Computed values

## wurtzite InN in P63mc, interstitial W
r2SCAN with HSE06 band edges results
remark: a lower state may be missing; a further charge may be stable; the guest may have taken a host atom's site; this method missed its lab check
maximum stable charge state: 6 e

## boron carbide in Cm, monoclinic, chlorine-on-carbon substitution, Wyckoff 2a site, 4-fold coordinated by B, mean neighbour distance 1.56 Å
DFT-HSE06 results
maximum stable charge state: 3 e